We ran DFT-r2SCAN on monoclinic Mo8W2Nb (C2/m) and found that its ΔH_f is -0.04 eV per atom. We ran r²SCAN+rVV10 on monoclinic Fr2Se2O5 (Cm) and found that its ΔH_f is -1.35 eV per atom. We ran DFT-r2SCAN on NbO(PO4) (Cc) and found that its ΔH_f is -2.68 eV per atom. When orthorhombic Al3AuV4 (Immm) is calculated with DFT-r2SCAN, the ΔH_f is -0.24 eV per atom. We ran r²SCAN+U on Li2Mn3SbO8 (P-1) and found that its ΔH_f is -2.02 eV per atom. When orthorhombic AlWV4 (Cmmm) is calculated with DFT-r2SCAN, the ΔH_f is -0.12 eV per atom. We ran DFT-r2SCAN on monoclinic Zn4Au2Cu3 (C2/m) and found that its ΔH_f is -0.15 eV per atom. When orthorhombic CoYGe (Pnma) is calculated with DFT-r2SCAN, the ΔH_f is -0.63 eV per atom.